Computed values

We ran LAK on r²SCAN geometries on an O atom (bonded to 2 In and 1 Ga; 2.53 Å from the defect) at an O vacancy (charge +2; the missing O was bonded to 2 In and 2 Zn; nearest metals In at 2.4 Å, Zn at 2.4 Å, Zn at 2.5 Å, In at 2.7 Å and Ga at 3.4 Å) in a-InGaZnO4 (low density, 5.24 g/cc) (remark: such values missed their lab check; a learned potential made the glass) and found that its quadrupole coupling C_Q of ¹⁷O is 3.85 MHz.